Compound & Space group & Case & Theory & Remark & Result \\
\hline
wurtzite GaN & P63mc & Pt on Ga's site, charge 0, spin 3/2, about C3v symmetry, nucleus: N with 3 Ga at 1.93 to 1.94 Å and 1 Pt at 2.10 Å, 2.1 Å from the atom with the most spin, mean of 4 alike & r2SCAN on HSE06 geometries & in a test radical the isotropic part was over 25% off the all-electron value & isotropic part of the nitrogen-14 hyperfine tensor 13.1 MHz; nitrogen-14 anisotropic hyperfine parameter (A∥ − a)/2 3.23 MHz \\
gas-phase ion-pair formation e⁻ + NiF(dmamp) → Ni(dmamp)⁺ + F⁻ + e⁻ & - & dmamp: 1-dimethylamino-2-methyl-2-propoxo & r2SCAN-D4//ωB97X-D3(BJ) & not checked against measurements & thermochemical threshold at 0 K 8.32 eV \\
N_O defect in melt-quenched amorphous InGaZnO$_4$ (quench rate: 270 K/ps) & - & on a fourfold-coordinated O site with Zn (1.87, 1.98 Å) and In (2.08, 2.22 Å) neighbors in the defect-free host & r²SCAN & a learned potential made the glass; not checked against measurements, and a related check on crystals missed; a single hole may be bound too weakly; one site in one model & (0/-1) level's depth below the conduction band minimum 0.57 eV; (0/-1) level relative to the valence band maximum 0.67 eV \\
zircon-type ZrSiO$_4$ & - & Zr vacancy, charge -3, spin 1/2, about Cs symmetry, nucleus: Zr with 8 O at 1.97 to 2.38 Å, 2.37 Å from the atom with the most spin & HSE & this charge is never the stable one; the state is in doubt; the isotropic part lacks core polarization & anisotropic component (A∥ − A$_{iso}$)/2 of the ⁹¹Zr hyperfine tensor 0.34 MHz \\
reaction TiCpNCl* → TiCpN* + Cl* on N/Ti-terminated TiN(100) & - & - & optB88-vdW//rev-vdW-DF2 & the same calculation in rev-vdW-DF2 missed its lab check & transition-state energy relative to the adsorbed reactant 1.16 eV \\
α-cristobalite SiO$_2$(101) with a single-silanol surface concentration of 4.9 × 10¹⁴ cm⁻² & - & reaction O-InMe2* + H → O-InMe(CH2)* + H2 (hydrogen abstraction by a radical; following O-H* + InMe3 → O-InMe2* + CH4; the grafted In is bonded to one O and one OH of the surface), 1.63 nm² supercell & r2SCAN+rVV10 & - & H-H distance at the transition state (a bond that the reaction forms) 0.91 Å; TS bond length of the scissile C-H bond 1.39 Å; lower bound on the imaginary frequency of the transition state 1070 cm-1 \\
rock-salt magnesium monoxide & - & substitutional P on the O site, charge +2, spin 1/2, about C2 symmetry, nucleus: O with 6 Mg at 2.09 to 2.18 Å, 2.84 Å from the atom with the most spin, mean of 2 alike & HSE & this charge is never the stable one & p-projected spin magnetization within the atom's PAW sphere 0.029 electrons \\
a free-standing (101) film of 8 cation layers cut from polar orthorhombic (Pca21) HfO2 & - & polar axis c, with 1 NH3 taken up on each face per 36 Å² cell & one-shot HSE06 on r2SCAN+rVV10 orbitals and geometries & not checked against measurements; it may have no barrier to the lower form; sensitive to the arrangement of H; only metastable; the k-mesh can miss a band edge & ionization potential of the positively poled surface 4.28 eV; ionisation energy at the polarisation's negative face 6.52 eV; depth of the conduction band minimum below the vacuum level of the positive polar face 0.97 eV; χ (P⁻ surface) 3.21 eV; theoretical E$_{gap}$ (counting any surface states) 3.31 eV \\